a (102)-oriented CdBaSbCl surface (No. 129) was studied in r2SCAN, where its ionization potential equals 3.9 eV. HfP2Se7 (No. 1) was studied in r²SCAN+rVV10, where its formation energy equals -0.5 eV/atom. Within r2SCAN, NbZnF6 (No. 62) (remark: the magnetic order is undecided) is found to have a magnetic moment of 0.0 μB/atom. ReFeF7 (No. 15) was studied in r²SCAN+U+rVV10, where its largest atomic moment equals 3.54 μB, its magnetisation equals 0.00 T and its lead of parallel spins over the best other order equals -39 meV per magnetic atom.